Relaxed structures from a DFT study of these cases:
- Fe on In's site with added H near the interface of amorphous HfO2 on amorphous In2O3
- Fe on In's site near the interface of amorphous HfO2 on amorphous In2O3

They can include metastable forms and reference structures, such as a clean host or a free molecule. Learned potentials proposed many of the starting structures, and made any amorphous part.

A periodic cell (FeHHf40In51O158, charge +4, net moment 4 μB), relaxed in r2SCAN:
251
Lattice="11 0 0 0 11 0 0 0 26.2338" pbc="T T T"
O 10.896 9.517 0.037
Hf 5.386 5.482 0.104
O 9.516 7.208 0.298
Hf 7.744 8.231 0.26
O 5.828 9.507 0.3
O 10.944 4.584 0.51
In 9.801 0.235 0.613
O 1.115 0.854 0.556
O 3.796 6.504 0.625
In 1.723 5.749 0.731
O 7.716 0.918 0.772
O 2.737 3.711 0.952
O 2.805 9.731 1.135
In 0.798 2.864 1.325
In 5.75 0.379 1.43
In 4.325 8.348 1.426
O 3.828 1.325 1.62
O 8.703 9.441 1.753
O 9.947 1.965 1.884
O 5.654 4.708 1.92
O 6.639 7.532 1.929
In 10.696 8.439 1.949
In 7.981 2.848 1.98
O 1.458 7.38 2.15
In 2.185 0.183 2.482
In 4.271 3.175 2.569
O 6.138 2.103 2.713
O 8.423 4.718 2.857
O 1.175 4.878 2.939
O 0.255 10.267 3.178
O 1.426 2.005 3.259
In 6.732 5.884 3.271
O 4.21 7.604 3.421
In 7.416 9.047 3.379
O 5.67 10.243 3.35
In 10.243 5.334 3.565
O 9.997 7.453 3.734
In 2.377 6.561 3.814
In 10.383 1.414 3.886
O 8.347 1.972 4.142
O 3.662 4.445 4.143
In 6.458 0.945 4.58
In 1.728 3.595 4.638
O 2.754 10.598 4.56
O 7.168 7.412 4.698
O 10.562 3.471 4.772
O 4.458 1.857 4.856
In 4.27 9.069 4.916
In 0.895 9.688 5.136
O 7.887 10.301 5.053
O 6.621 4.785 5.172
O 2.305 8.086 5.442
In 8.463 3.509 5.581
O 1.506 5.56 5.611
In 9.113 7.601 5.643
O 10.756 0.564 5.742
In 4.956 3.649 5.703
O 9.305 5.541 5.722
In 3.28 0.799 6.273
O 6.76 2.291 6.328
O 5.097 10.515 6.446
O 2.062 2.625 6.508
O 10.442 8.977 6.545
In 6.401 6.311 6.599
O 4.781 7.678 6.608
In 9.022 10.621 6.715
In 10.928 4.984 6.966
In 2.87 6.599 6.976
O 4.449 4.96 7.246
O 7.665 7.973 7.294
O 9.736 3.211 7.441
In 0.41 1.68 7.52
O 1.866 10.873 7.638
In 5.845 9.104 7.903
In 6.09 1.254 8
O 4.068 1.7 8.165
O 1.773 5.076 8.201
O 10.497 6.645 8.199
O 7.491 5.384 8.349
O 7.429 10.671 8.339
O 10.146 0.238 8.388
In 3.116 3.556 8.527
O 2.026 7.773 8.618
In 0.502 9.39 8.57
In 8.675 7.197 8.973
O 1.468 2.269 9.347
In 8.584 3.586 9.289
H 2.702 7.965 9.3
O 6.676 2.67 9.35
O 5.66 7.613 9.421
O 4.671 10.243 9.413
In 2.795 0.513 9.656
O 9.714 8.982 9.72
In 6.031 5.468 9.81
In 0.796 5.97 9.795
O 10.288 4.489 10.047
In 8.813 10.983 10.023
O 4.323 4.319 10.154
O 1.489 10.054 10.362
O 9.329 1.943 10.63
O 5.051 9.856 10.732
O 8.082 7.09 10.937
In 5.414 2.643 11.13
In 0.294 2.896 11.058
O 3.322 7.436 11.104
Fe 5.179 8.074 11.161
O 3.617 1.589 11.251
O 7.297 4.286 11.317
O 0.409 7.159 11.429
O 1.649 4.733 11.475
O 5.571 6.349 11.707
In 9.593 8.272 11.806
O 6.737 1.268 11.948
In 1.833 8.706 11.89
In 3.587 5.448 11.973
O 8.612 10.207 12.008
In 8.267 2.702 12.408
O 0.878 1.661 12.73
In 7.55 5.978 12.658
O 10.124 3.741 12.847
O 5.665 8.709 12.838
In 0.132 5.543 12.92
O 4.511 3.671 12.95
In 6.703 10.509 13.016
In 2.871 2.314 13.104
O 0.108 9.11 13.186
O 9.392 6.818 13.389
O 3.052 9.111 13.496
In 10.001 10.773 13.645
O 9.17 1.595 13.972
O 3.837 6.08 14.046
O 7.08 3.283 14.142
O 1.544 3.932 14.15
O 3.602 0.988 14.532
Hf 0.047 2.623 14.545
O 6.612 5.87 14.476
O 0.699 6.384 14.746
Hf 4.373 8.079 14.67
O 8.816 9.291 14.659
Hf 5.375 4.21 14.81
In 2.123 10.457 14.763
O 6.796 0.298 14.988
O 0.379 0.536 15.122
Hf 10.355 7.932 15.213
Hf 2.372 5.464 15.491
O 6.163 8.372 15.456
Hf 7.884 2.143 15.65
O 9.58 3.561 15.649
O 1.107 8.849 15.692
O 3.537 3.796 15.821
O 3.772 9.728 16.038
Hf 4.84 0.607 16.183
O 9.088 6.444 16.197
O 3.305 7.177 16.246
O 5.843 2.549 16.257
Hf 7.045 6.786 16.366
Hf 7.987 9.951 16.443
O 9.081 0.7 16.54
O 0.863 2.46 16.533
O 5.644 5.291 16.652
O 9.844 9.034 16.953
Hf 9.301 4.699 17.293
Hf 2.259 8.553 17.345
Hf 0.043 0.819 17.398
O 1.769 5.042 17.355
O 6.229 10.754 17.404
O 7.974 3.17 17.503
O 3.544 1.118 17.576
Hf 2.522 3.092 17.634
O 7.387 8.341 17.619
O 1.335 10.353 17.928
Hf 6.2 3.971 18.026
O 0.719 7.439 18.091
O 7.576 5.603 18.224
O 4.354 3.398 18.513
O 10.584 4.459 18.739
O 8.479 10.229 18.811
O 1.431 1.668 18.913
O 9.999 1.568 18.995
Hf 10.092 8.607 18.957
Hf 6.517 9.663 19.088
O 3.136 9.016 19.182
Hf 1.212 5.809 19.346
Hf 2.863 0.125 19.39
O 5.773 7.864 19.511
O 2.085 3.867 19.607
O 3.149 6.224 19.614
O 8.982 7.252 19.847
O 4.919 10.755 19.842
Hf 0.177 2.934 20.118
O 6.063 4.487 20.068
Hf 7.085 6.414 20.239
O 10.506 9.977 20.345
Hf 8.895 0.557 20.405
Hf 4.038 3.659 20.488
O 7.168 1.787 20.555
O 0.422 7.494 20.586
Hf 3.989 7.638 20.58
O 3.605 1.687 20.77
O 7.136 10.228 21.036
O 0.261 4.938 21.145
O 1.935 10.707 21.215
O 9.542 2.476 21.313
O 8.401 5.136 21.266
Hf 5.583 0.764 21.494
O 5.437 6.623 21.629
Hf 7.435 3.467 21.806
Hf 9.845 6.548 21.842
Hf 0.836 9.099 21.807
O 3.156 4.706 21.945
O 1.042 2.465 21.973
O 7.785 7.577 21.99
O 5.34 2.854 22.101
O 2.728 8 22.109
O 9.252 0.135 22.367
O 9.981 8.531 22.668
O 4.246 10.894 22.709
Hf 2.458 1.06 22.799
Hf 8.003 9.564 22.888
Hf 1.274 4.45 22.999
O 6.483 4.742 23.226
O 0.529 6.438 23.224
Hf 10.206 1.768 23.262
O 6.751 0.287 23.509
O 8.185 2.719 23.468
Hf 4.423 4.368 23.535
Hf 6.586 6.748 23.459
O 6.168 8.778 23.69
O 0.792 0.552 23.773
O 2.975 2.804 23.786
O 9.058 6.298 23.918
O 1.149 8.992 23.882
O 10.729 3.644 24.019
Hf 2.628 7.284 24.089
O 4.656 6.338 24.204
O 2.5 5.22 24.43
Hf 5.034 10.293 24.525
Hf 10.445 7.873 24.713
O 3.137 0.415 24.832
O 8.587 9.069 24.83
O 9.345 1.105 25.013
O 3.531 8.888 24.968
Hf 7.419 1.763 25.078
In 9.406 4.746 25.339
O 4.963 3.788 25.424
O 5.485 1.097 25.595
O 6.868 6.612 25.592
O 1.24 7.294 25.628
Hf 1.793 10.104 25.574
In 3.532 2.21 25.841
O 7.872 3.554 26.133

A periodic cell (FeHHf40In51O158, charge +3, net moment 5 μB), relaxed in r2SCAN:
251
Lattice="11 0 0 0 11 0 0 0 26.2338" pbc="T T T"
O 10.891 9.507 0.032
Hf 5.41 5.456 0.133
O 9.519 7.188 0.284
Hf 7.747 8.212 0.256
O 5.827 9.495 0.293
O 10.961 4.569 0.478
In 9.81 0.232 0.616
O 1.107 0.846 0.56
O 3.814 6.481 0.616
In 1.737 5.732 0.69
O 7.721 0.904 0.769
O 2.742 3.694 0.965
O 2.798 9.709 1.127
In 5.755 0.362 1.433
In 0.796 2.868 1.353
In 4.325 8.331 1.415
O 3.826 1.302 1.624
O 8.701 9.419 1.742
O 9.941 1.96 1.893
O 5.653 4.677 1.944
O 6.637 7.498 1.91
In 10.7 8.415 1.943
In 7.976 2.842 1.992
O 1.456 7.336 2.133
In 2.175 0.165 2.476
In 4.268 3.136 2.608
O 6.144 2.074 2.71
O 8.418 4.723 2.836
O 1.147 4.838 2.93
O 0.252 10.241 3.165
O 1.42 1.983 3.266
In 6.722 5.869 3.291
O 5.672 10.222 3.344
O 4.207 7.587 3.402
In 7.422 9.028 3.373
In 10.23 5.32 3.591
O 9.989 7.444 3.73
In 2.383 6.524 3.798
In 10.368 1.407 3.898
O 3.647 4.451 4.148
O 8.332 1.971 4.158
O 2.752 10.584 4.549
In 6.453 0.919 4.601
In 1.71 3.586 4.639
O 7.159 7.403 4.69
O 4.444 1.87 4.806
O 10.544 3.448 4.775
In 4.269 9.055 4.899
O 7.917 10.293 5.027
In 0.891 9.668 5.127
O 6.617 4.778 5.196
O 2.297 8.066 5.41
In 8.446 3.492 5.618
O 1.48 5.553 5.604
In 9.103 7.587 5.642
O 10.764 0.544 5.74
In 4.952 3.631 5.724
O 9.309 5.526 5.718
In 3.28 0.806 6.248
O 6.729 2.269 6.343
O 5.114 10.528 6.41
O 2.04 2.615 6.485
O 10.45 8.957 6.544
In 6.367 6.3 6.642
O 4.768 7.694 6.571
In 9.036 10.601 6.714
In 10.922 4.972 6.984
In 2.862 6.602 6.959
O 4.437 4.983 7.221
O 7.672 7.958 7.271
In 0.424 1.675 7.526
O 9.73 3.2 7.452
O 1.899 10.871 7.637
In 5.839 9.109 7.902
In 6.075 1.204 8.036
O 4.072 1.762 8.088
O 1.777 5.08 8.199
O 10.494 6.634 8.206
O 7.484 10.651 8.295
O 10.181 0.226 8.391
O 7.491 5.368 8.36
In 3.132 3.58 8.554
O 2.024 7.777 8.603
In 0.521 9.405 8.581
In 8.674 7.208 8.962
O 1.492 2.265 9.342
In 8.576 3.593 9.316
O 5.638 7.609 9.342
H 2.689 7.936 9.306
O 6.722 2.59 9.375
O 4.829 10.459 9.371
In 2.855 0.515 9.643
O 9.726 8.984 9.729
In 0.804 5.974 9.801
In 6.059 5.569 9.86
O 10.317 4.469 10.036
In 8.82 10.985 10.013
O 4.361 4.342 10.138
O 1.541 10.057 10.359
O 9.351 1.932 10.645
O 5.235 10.024 10.721
O 8.06 7.078 10.918
In 5.437 2.686 11.118
In 0.317 2.884 11.052
O 3.261 7.435 11.089
O 3.625 1.646 11.225
Fe 5.059 8.138 11.157
O 7.346 4.29 11.298
O 0.366 7.161 11.427
O 1.668 4.746 11.48
O 5.569 6.308 11.767
In 9.543 8.272 11.811
In 1.787 8.703 11.904
O 6.727 1.366 12.039
In 3.612 5.457 11.98
O 8.575 10.22 12.004
In 8.291 2.737 12.417
O 0.906 1.668 12.731
In 7.505 5.992 12.674
O 10.153 3.737 12.847
In 0.124 5.549 12.913
O 4.524 3.677 12.972
O 5.637 8.76 12.958
In 6.612 10.555 12.952
In 2.89 2.328 13.096
O 0.062 9.11 13.191
O 9.367 6.808 13.39
O 3.014 9.072 13.51
In 9.939 10.767 13.657
O 9.172 1.616 13.976
O 3.86 6.076 14.075
O 7.11 3.383 14.169
O 1.553 3.939 14.162
O 3.598 0.99 14.528
Hf 0.064 2.618 14.54
O 6.597 5.951 14.527
O 0.696 6.399 14.731
Hf 4.429 8.101 14.662
O 8.79 9.268 14.671
Hf 5.369 4.263 14.82
In 2.118 10.457 14.754
O 6.788 0.327 14.989
O 0.36 0.521 15.107
Hf 10.354 7.944 15.211
Hf 2.369 5.484 15.492
Hf 7.872 2.163 15.635
O 6.16 8.41 15.611
O 9.609 3.572 15.653
O 1.109 8.842 15.682
O 3.539 3.819 15.84
O 3.774 9.741 16.019
Hf 4.844 0.609 16.169
O 9.11 6.469 16.229
O 5.839 2.565 16.256
O 3.303 7.184 16.257
Hf 7.054 6.801 16.416
Hf 7.971 9.966 16.437
O 9.062 0.719 16.529
O 0.874 2.431 16.529
O 5.64 5.307 16.686
O 9.89 9.143 16.938
Hf 9.314 4.698 17.287
Hf 2.248 8.546 17.333
Hf 0.032 0.795 17.382
O 1.743 5.043 17.352
O 6.208 10.726 17.411
O 7.977 3.179 17.493
O 3.565 1.132 17.581
Hf 2.52 3.097 17.627
O 7.535 8.341 17.684
O 1.383 10.379 17.889
Hf 6.199 3.966 18.028
O 0.685 7.452 18.089
O 7.583 5.596 18.241
O 4.35 3.406 18.52
O 10.578 4.452 18.749
O 8.462 10.279 18.815
O 1.431 1.667 18.915
Hf 10.019 8.602 18.916
O 10.004 1.563 18.994
Hf 6.521 9.659 19.094
O 3.124 9.014 19.177
Hf 1.196 5.813 19.343
Hf 2.861 0.127 19.372
O 5.772 7.845 19.464
O 2.081 3.869 19.608
O 3.136 6.226 19.606
O 8.984 7.224 19.874
O 4.913 10.737 19.852
Hf 0.181 2.926 20.114
O 6.061 4.477 20.079
Hf 7.081 6.404 20.241
O 10.498 9.95 20.305
Hf 8.893 0.567 20.404
Hf 4.031 3.655 20.491
O 7.162 1.782 20.558
O 0.425 7.468 20.59
Hf 3.985 7.644 20.553
O 3.607 1.683 20.768
O 7.129 10.221 21.043
O 0.257 4.926 21.153
O 1.922 10.71 21.208
O 9.541 2.472 21.314
O 8.393 5.126 21.275
Hf 5.576 0.758 21.495
O 5.435 6.638 21.611
Hf 7.425 3.462 21.811
Hf 9.846 6.535 21.837
Hf 0.83 9.088 21.777
O 1.043 2.458 21.975
O 3.154 4.706 21.953
O 7.778 7.574 21.996
O 5.333 2.845 22.112
O 2.731 8.002 22.089
O 9.264 0.122 22.362
O 9.981 8.522 22.656
O 4.241 10.891 22.712
Hf 2.451 1.051 22.8
Hf 8.004 9.555 22.886
Hf 1.272 4.441 23.002
O 6.47 4.741 23.222
O 0.542 6.435 23.224
Hf 10.203 1.763 23.262
O 6.752 0.282 23.514
O 8.178 2.711 23.47
Hf 4.416 4.36 23.546
Hf 6.564 6.749 23.452
O 6.164 8.778 23.69
O 0.79 0.558 23.786
O 2.968 2.796 23.792
O 9.072 6.29 23.914
O 1.148 8.996 23.86
O 10.718 3.642 24.009
Hf 2.625 7.28 24.066
O 4.638 6.34 24.176
O 2.488 5.213 24.447
Hf 5.032 10.289 24.529
Hf 10.449 7.866 24.7
O 3.134 0.406 24.838
O 8.587 9.055 24.823
O 9.345 1.1 25.013
O 3.529 8.881 24.953
Hf 7.418 1.754 25.084
In 9.401 4.745 25.341
O 4.96 3.782 25.433
O 5.483 1.091 25.6
O 6.864 6.597 25.577
O 1.252 7.314 25.619
Hf 1.789 10.086 25.567
In 3.526 2.199 25.854
O 7.862 3.552 26.137

A periodic cell (FeHHf40In51O158, charge +4, net moment 2 μB), relaxed in r2SCAN:
251
Lattice="11 0 0 0 11 0 0 0 26.2338" pbc="T T T"
O 10.895 9.519 0.037
Hf 5.386 5.479 0.105
O 9.517 7.209 0.3
Hf 7.745 8.229 0.26
O 5.827 9.506 0.302
O 10.944 4.583 0.503
In 9.8 0.236 0.616
O 1.113 0.857 0.557
O 3.796 6.501 0.625
In 1.722 5.746 0.724
O 7.715 0.919 0.773
O 2.736 3.71 0.956
O 2.799 9.731 1.135
In 0.794 2.867 1.33
In 5.75 0.379 1.431
In 4.319 8.348 1.417
O 3.826 1.325 1.622
O 8.702 9.443 1.751
O 9.944 1.967 1.888
O 5.654 4.706 1.922
O 6.644 7.531 1.931
In 10.693 8.438 1.947
In 7.979 2.851 1.981
O 1.452 7.373 2.147
In 2.18 0.185 2.481
In 4.271 3.174 2.572
O 6.139 2.102 2.715
O 8.423 4.721 2.856
O 1.166 4.873 2.939
O 0.249 10.268 3.177
O 1.421 2.005 3.264
In 6.731 5.884 3.271
O 4.207 7.607 3.414
In 7.414 9.048 3.377
O 5.669 10.245 3.352
In 10.239 5.339 3.572
O 9.991 7.459 3.737
In 2.377 6.559 3.807
In 10.378 1.417 3.891
O 3.658 4.45 4.144
O 8.344 1.976 4.15
In 6.457 0.944 4.583
In 1.725 3.597 4.638
O 2.748 10.6 4.557
O 7.161 7.414 4.702
O 4.453 1.862 4.848
O 10.559 3.477 4.784
In 4.267 9.073 4.907
In 0.888 9.688 5.133
O 7.891 10.299 5.052
O 6.621 4.784 5.173
O 2.3 8.088 5.434
In 8.459 3.511 5.593
O 1.502 5.564 5.607
In 9.102 7.611 5.643
O 10.753 0.567 5.747
In 4.956 3.648 5.704
O 9.299 5.55 5.728
In 3.277 0.802 6.266
O 6.754 2.288 6.331
O 5.095 10.517 6.438
O 2.057 2.632 6.511
O 10.434 8.981 6.547
In 6.394 6.311 6.599
O 4.774 7.68 6.597
In 9.017 10.629 6.72
In 10.925 4.991 6.965
In 2.869 6.604 6.966
O 4.451 4.965 7.243
O 7.647 7.974 7.305
In 0.406 1.686 7.524
O 9.736 3.223 7.456
O 1.866 10.88 7.637
In 5.826 9.103 7.906
In 6.089 1.248 8.007
O 4.068 1.708 8.152
O 1.773 5.092 8.197
O 10.499 6.653 8.205
O 7.432 10.667 8.339
O 10.143 0.245 8.395
O 7.492 5.388 8.352
In 3.108 3.561 8.515
O 2.031 7.788 8.616
In 0.496 9.404 8.565
In 8.675 7.203 8.974
H 2.733 8.073 9.229
O 6.68 2.667 9.349
In 8.584 3.602 9.31
O 1.471 2.277 9.35
O 5.57 7.588 9.409
O 4.704 10.278 9.405
In 2.814 0.525 9.647
O 9.726 8.989 9.725
In 6.009 5.465 9.794
In 0.797 5.982 9.795
In 8.805 10.988 10.035
O 4.31 4.294 10.146
O 10.299 4.503 10.069
O 1.512 10.062 10.346
O 9.333 1.949 10.635
O 5.108 9.823 10.718
O 8.046 7.15 10.927
In 5.419 2.635 11.122
In 0.299 2.894 11.063
O 3.431 7.556 11.144
Fe 5.123 8.088 11.121
O 3.63 1.571 11.261
O 7.322 4.296 11.308
O 0.466 7.194 11.431
O 1.679 4.777 11.473
O 5.553 6.334 11.671
In 9.598 8.276 11.804
In 1.823 8.774 11.913
O 6.74 1.272 11.952
In 3.626 5.428 11.984
O 8.583 10.198 12.015
In 8.269 2.716 12.414
In 7.508 6.016 12.638
O 0.897 1.663 12.725
O 10.145 3.736 12.846
In 0.14 5.546 12.915
O 5.623 8.66 12.853
O 4.528 3.656 12.956
In 6.633 10.492 12.986
In 2.884 2.306 13.109
O 0.089 9.122 13.19
O 9.392 6.803 13.359
O 3.034 9.124 13.517
In 9.951 10.759 13.671
O 9.175 1.603 13.97
O 3.829 6.086 14.035
O 1.557 3.929 14.145
O 7.09 3.286 14.152
O 3.606 0.983 14.541
Hf 0.057 2.618 14.539
O 6.599 5.879 14.476
O 0.695 6.375 14.748
Hf 4.393 8.081 14.651
O 8.805 9.254 14.666
Hf 5.384 4.202 14.818
In 2.119 10.464 14.796
O 6.794 0.286 14.976
O 0.364 0.529 15.117
Hf 10.356 7.922 15.22
Hf 2.375 5.463 15.49
O 6.171 8.379 15.478
Hf 7.887 2.131 15.65
O 9.592 3.548 15.653
O 1.106 8.837 15.695
O 3.544 3.797 15.822
O 3.777 9.724 16.042
Hf 4.846 0.599 16.184
O 9.086 6.434 16.193
O 3.313 7.17 16.241
O 5.849 2.54 16.26
Hf 7.046 6.78 16.369
Hf 7.975 9.932 16.44
O 9.077 0.681 16.532
O 0.877 2.445 16.527
O 5.653 5.28 16.657
O 9.844 9.028 16.955
Hf 9.306 4.689 17.291
Hf 2.268 8.54 17.342
Hf 0.043 0.813 17.395
O 1.768 5.035 17.353
O 6.233 10.745 17.408
O 7.98 3.159 17.503
O 3.551 1.116 17.579
Hf 2.526 3.088 17.633
O 7.397 8.327 17.633
O 1.347 10.352 17.912
Hf 6.208 3.96 18.032
O 0.72 7.434 18.091
O 7.582 5.592 18.228
O 4.359 3.396 18.514
O 10.586 4.451 18.739
O 8.48 10.223 18.815
O 1.431 1.663 18.913
O 9.999 1.563 18.992
Hf 10.091 8.6 18.956
Hf 6.519 9.656 19.093
O 3.134 9.009 19.184
Hf 1.212 5.803 19.345
Hf 2.864 0.12 19.387
O 5.772 7.857 19.514
O 2.087 3.861 19.606
O 3.15 6.218 19.612
O 4.919 10.748 19.843
O 8.985 7.244 19.852
Hf 0.179 2.927 20.117
O 6.067 4.481 20.072
Hf 7.087 6.408 20.239
O 10.512 9.973 20.34
Hf 8.895 0.553 20.404
Hf 4.039 3.655 20.489
O 7.168 1.784 20.555
O 0.425 7.488 20.586
Hf 3.989 7.632 20.58
O 3.607 1.683 20.769
O 7.135 10.226 21.039
O 0.263 4.933 21.145
O 1.937 10.704 21.215
O 9.544 2.471 21.312
O 8.401 5.132 21.271
Hf 5.583 0.761 21.493
O 5.437 6.616 21.63
Hf 7.435 3.463 21.807
Hf 9.847 6.544 21.842
Hf 0.838 9.096 21.804
O 3.157 4.703 21.945
O 1.043 2.46 21.973
O 7.785 7.575 21.991
O 5.34 2.851 22.103
O 2.729 7.996 22.11
O 9.254 0.13 22.366
O 9.982 8.528 22.666
O 4.247 10.892 22.71
Hf 2.459 1.057 22.799
Hf 8.003 9.56 22.889
Hf 1.275 4.446 22.999
O 6.483 4.738 23.231
O 0.53 6.434 23.224
Hf 10.207 1.764 23.261
O 6.753 0.284 23.512
O 8.187 2.715 23.468
Hf 4.424 4.365 23.536
Hf 6.586 6.745 23.459
O 6.168 8.775 23.693
O 0.794 0.55 23.777
O 2.974 2.802 23.786
O 9.058 6.296 23.92
O 1.15 8.991 23.88
O 10.729 3.641 24.016
Hf 2.628 7.282 24.089
O 4.656 6.336 24.205
O 2.499 5.218 24.432
Hf 5.035 10.292 24.526
Hf 10.445 7.871 24.712
O 3.138 0.413 24.833
O 8.588 9.066 24.83
O 9.345 1.103 25.014
O 3.531 8.886 24.971
Hf 7.419 1.76 25.079
In 9.404 4.741 25.334
O 4.96 3.785 25.426
O 5.484 1.095 25.596
O 6.868 6.61 25.593
O 1.241 7.297 25.627
Hf 1.791 10.103 25.571
In 3.529 2.209 25.843
O 7.869 3.553 26.133

A periodic cell (FeHHf40In51O158, charge +2, net moment 4 μB), relaxed in r2SCAN:
251
Lattice="11 0 0 0 11 0 0 0 26.2338" pbc="T T T"
O 10.89 9.494 0.017
Hf 5.414 5.447 0.14
Hf 7.751 8.202 0.25
O 9.52 7.167 0.26
O 5.833 9.488 0.269
O 10.983 4.564 0.451
In 9.822 0.231 0.611
O 1.107 0.834 0.556
O 3.823 6.485 0.6
In 1.746 5.735 0.689
O 7.728 0.898 0.76
O 2.751 3.69 0.958
O 2.806 9.695 1.114
In 5.761 0.353 1.425
In 0.804 2.873 1.364
In 4.344 8.327 1.431
O 3.827 1.29 1.611
O 8.706 9.406 1.722
O 9.945 1.961 1.884
O 5.652 4.669 1.944
O 6.628 7.491 1.891
In 10.707 8.411 1.945
In 7.979 2.843 1.997
O 1.461 7.326 2.134
In 2.18 0.152 2.473
In 4.267 3.119 2.616
O 6.145 2.066 2.691
O 8.425 4.742 2.793
O 1.139 4.821 2.917
O 0.255 10.234 3.153
O 1.425 1.973 3.264
In 6.725 5.869 3.29
O 5.674 10.211 3.32
O 4.215 7.574 3.406
In 7.432 9.03 3.37
In 10.227 5.316 3.596
O 9.978 7.441 3.716
In 2.389 6.511 3.803
In 10.364 1.404 3.897
O 8.329 1.987 4.142
O 3.641 4.45 4.141
O 2.758 10.577 4.543
In 6.455 0.919 4.594
In 1.708 3.578 4.642
O 7.157 7.409 4.684
O 4.449 1.87 4.791
O 10.542 3.44 4.771
In 4.274 9.045 4.907
O 7.926 10.309 5.009
In 0.894 9.665 5.127
O 6.622 4.777 5.185
O 2.299 8.06 5.409
In 8.447 3.487 5.632
O 1.476 5.547 5.599
In 9.102 7.59 5.641
O 10.771 0.543 5.737
In 4.952 3.634 5.72
O 9.312 5.526 5.712
In 3.29 0.8 6.248
O 6.729 2.273 6.339
O 5.117 10.528 6.418
O 2.056 2.61 6.486
O 10.452 8.956 6.548
In 6.367 6.299 6.641
O 4.767 7.697 6.589
In 9.037 10.599 6.714
In 10.922 4.978 6.987
In 2.863 6.601 6.962
O 4.438 4.979 7.224
O 7.666 7.963 7.275
In 0.432 1.676 7.527
O 9.736 3.203 7.46
O 1.909 10.871 7.648
In 5.836 9.113 7.924
In 6.088 1.212 8.035
O 4.078 1.75 8.108
O 1.778 5.079 8.202
O 10.497 6.637 8.214
O 7.486 10.651 8.304
O 10.189 0.228 8.394
O 7.496 5.373 8.37
In 3.141 3.581 8.545
O 2.026 7.773 8.619
In 0.526 9.409 8.585
In 8.674 7.216 8.963
O 1.499 2.269 9.35
In 8.582 3.606 9.315
H 2.701 7.949 9.306
O 6.729 2.591 9.388
O 5.631 7.621 9.377
O 4.844 10.461 9.432
In 2.861 0.517 9.65
O 9.729 8.99 9.739
In 0.81 5.981 9.804
In 6.059 5.58 9.869
In 8.823 10.992 10.01
O 4.361 4.351 10.149
O 10.319 4.482 10.06
O 1.543 10.061 10.376
O 9.354 1.938 10.655
O 5.242 10.017 10.782
O 8.061 7.082 10.926
In 5.43 2.691 11.114
In 0.321 2.885 11.051
O 3.265 7.434 11.124
O 3.626 1.643 11.246
Fe 5.061 8.131 11.193
O 7.35 4.303 11.305
O 0.37 7.169 11.434
O 1.671 4.75 11.496
O 5.575 6.307 11.795
In 9.544 8.278 11.807
In 1.788 8.708 11.917
In 3.615 5.458 11.992
O 8.565 10.226 12.012
O 6.715 1.389 12.065
In 8.292 2.75 12.41
O 0.9 1.674 12.742
In 7.517 5.994 12.685
O 10.153 3.742 12.859
In 0.123 5.552 12.905
In 6.591 10.564 12.935
O 4.518 3.684 12.987
O 5.645 8.755 13.018
In 2.886 2.335 13.101
O 0.049 9.11 13.216
O 9.375 6.821 13.4
O 3.01 9.061 13.533
In 9.914 10.772 13.657
O 9.16 1.629 13.977
O 3.889 6.07 14.11
O 7.107 3.43 14.165
O 1.55 3.939 14.181
O 3.58 0.999 14.542
Hf 0.059 2.619 14.543
O 6.63 5.988 14.555
O 0.705 6.414 14.714
Hf 4.435 8.115 14.7
O 8.766 9.266 14.683
Hf 5.36 4.304 14.822
In 2.114 10.456 14.771
O 6.775 0.345 14.994
O 0.344 0.511 15.103
Hf 10.365 7.961 15.189
Hf 2.362 5.49 15.498
Hf 7.859 2.198 15.622
O 9.61 3.597 15.649
O 6.149 8.42 15.717
O 1.121 8.824 15.683
O 3.537 3.832 15.854
O 3.782 9.75 16.02
Hf 4.839 0.618 16.166
O 5.835 2.586 16.256
O 9.149 6.505 16.254
O 3.29 7.19 16.277
Hf 7.075 6.815 16.435
Hf 7.972 10.01 16.435
O 9.04 0.764 16.519
O 0.861 2.409 16.534
O 5.638 5.334 16.694
O 9.954 9.307 16.912
Hf 9.325 4.708 17.287
O 1.707 5.044 17.346
Hf 0.017 0.753 17.369
Hf 2.213 8.526 17.359
O 6.186 10.704 17.41
O 7.974 3.199 17.487
O 3.584 1.154 17.592
Hf 2.505 3.098 17.625
O 7.699 8.35 17.713
O 1.449 10.403 17.841
Hf 6.19 3.977 18.018
O 0.622 7.469 18.104
O 7.585 5.604 18.237
O 4.338 3.429 18.516
O 10.567 4.439 18.761
Hf 9.89 8.607 18.836
O 8.421 10.34 18.796
O 1.43 1.659 18.915
O 10.01 1.546 18.991
Hf 6.506 9.662 19.096
O 3.113 9.016 19.184
Hf 2.861 0.129 19.362
Hf 1.169 5.814 19.36
O 5.78 7.826 19.401
O 2.073 3.87 19.606
O 3.11 6.244 19.577
O 8.99 7.185 19.885
O 4.911 10.723 19.861
Hf 0.182 2.91 20.112
O 6.061 4.466 20.076
Hf 7.082 6.393 20.24
O 10.465 9.896 20.244
Hf 8.888 0.572 20.399
Hf 4.027 3.638 20.49
Hf 3.984 7.641 20.533
O 7.154 1.771 20.555
O 0.451 7.41 20.634
O 3.605 1.674 20.764
O 7.128 10.205 21.036
O 0.25 4.898 21.163
O 1.894 10.71 21.191
O 9.535 2.462 21.307
O 8.388 5.109 21.272
Hf 5.577 0.745 21.51
O 5.44 6.653 21.585
Hf 0.815 9.069 21.743
Hf 7.418 3.451 21.806
Hf 9.846 6.514 21.837
O 3.155 4.702 21.942
O 1.038 2.442 21.972
O 7.777 7.566 21.989
O 5.329 2.83 22.113
O 2.738 7.997 22.072
O 9.279 0.102 22.346
O 9.982 8.508 22.642
O 4.227 10.875 22.704
Hf 2.44 1.034 22.799
Hf 8.008 9.542 22.876
Hf 1.269 4.423 23.008
O 6.458 4.739 23.201
O 0.534 6.41 23.244
Hf 10.197 1.754 23.26
Hf 6.565 6.744 23.449
O 6.743 0.277 23.487
O 8.171 2.697 23.461
Hf 4.41 4.355 23.544
O 6.164 8.772 23.674
O 0.785 0.556 23.794
O 2.957 2.789 23.783
O 1.147 8.99 23.834
O 9.059 6.28 23.902
O 10.709 3.63 24.003
Hf 2.627 7.275 24.048
O 4.634 6.341 24.146
O 2.496 5.206 24.44
Hf 5.031 10.277 24.524
Hf 10.455 7.858 24.689
O 3.133 0.398 24.834
O 8.586 9.04 24.808
O 3.53 8.876 24.928
O 9.338 1.081 25.001
Hf 7.417 1.754 25.086
In 9.404 4.755 25.348
O 4.961 3.778 25.426
O 5.486 1.084 25.586
O 6.86 6.587 25.565
O 1.267 7.325 25.613
Hf 1.791 10.068 25.562
In 3.523 2.191 25.852
O 7.865 3.546 26.127
